DFT results

According to HSE03, a neutral vacancy on the Co sublattice (V_{Co}) in Ru2CoNi3Al6 in P3m1 (periodic cell with 48 atoms) has a N(E) within ~0.4 eV of E_F of 0.368 states/eV per atom.

At the r2SCAN level, a neutral vacancy on the Al sublattice (V_{Al}) in Ni6AlTe2 in Cm (periodic cell with 36 atoms) shows an average displacement of first-nearest-neighbor atoms away from the defect site of -0.072 Å and a largest host-atom relaxation distance of 0.156 Å.

According to r2SCAN, the (110) surface plane of Hf2Zn2Ga in Cmmm (4.0 Å thick) has a γ_surf of 1.83 J/m^2.

At the vdW-DF3-opt1 level, a neutral C-on-Al antisite in Zr3W3Al2C4 in P-3m1 (48-atom cell) shows a N(E) within ~0.4 eV of E_F of 0.412 states/eV per atom.

According to r2SCAN, the (001) surface of LaYS3 in P21/m (15.6 Å film) has an E_vac − E_VBM of 6.04 eV.

At the PBEsol level, As incorporated on the P sublattice (As_{P}) in SrYPt2P2 in P-3m1 (1-in-8 replacement) shows a N(E) within ~0.4 eV of E_F of 0.355 states/eV per atom.

According to HSE06, MgGa2SeSTe2 in P1 has a theoretical band gap of 2.52 eV.

At the LDA level, the (010) surface plane of MnFe4PtNi2 in Cm (4.1 Å thick) shows a vacuum work function of 4.17 eV.

According to HSE03, HfTa2TiSi2 in Pmc2_1 has a mean atomic volume of 16.4 Å³ per atom.

According to HSE12, the (100) surface plane of ordered HgSe0.5Te0.5 in Pmn2_1 (6.7 Å thick) has a theoretical band gap of 1.62 eV.

According to r2SCAN, PdCuIn2Sn4 in P2/m has a mean atomic volume of 24.1 Å³ per atom.

At the PBEsol level, Rb2MnF5 in P4/mmm (remark: not the ground state) shows an incompressibility of 23 GPa.

At the PBEsol level, Zn incorporated on the Pt sublattice (Zn_{Pt}) in 1T-platinum ditelluride (1-in-9 replacement) shows a substitution energy E_sub of 0.97 eV.

According to r2SCAN, a neutral Ru-on-Na antisite in Na2RuF6 in P-31m (27-atom cell, from the pure elements) (remark: doubtful: the reference from which the result counts may be unsound) has a ΔE_f of 4.78 eV.

According to PBEsol, Al incorporated on the B sublattice (Al_{B}) in La2Pd6B in R-3m (1-in-4 replacement) has a N(E) within ~0.4 eV of E_F of 0.336 states/eV per atom.

According to r2SCAN, Pt incorporated on the Ti sublattice (Pt_{Ti}) in rock-salt titanium nitride in Fm-3m (1-in-27 replacement) has a lattice parameter a of 4.247 Å, a mean dopant–neighbour distance over the 6 closest atoms of 2.222 Å and an atomic volume change ΔΩ/Ω_0 of 1.034 %.